{"compound": "orthorhombic AlFeMgO₄", "space_group": "No. 74", "system": "chlorine substitutional on oxygen (next to 2 Al, 1 Fe and 1 Mg), 1 out of 16", "method": "DD-PBE0", "total spin moment ms of the cell [μB]": 1, "max. atomic spin moment ms [μB]": 4.164}